Computed values

* tetragonal AlAuTa2 (110) surface [#99], film 8.0 angstroms in thickness: EAM (force field) surface formation energy 1.35 J m-2
* MnAl2Ge [Cmcm], (001) surface, 11.8 Å film: PET-OMat-S (machine-learned potential) surface formation energy 1.41 J m-2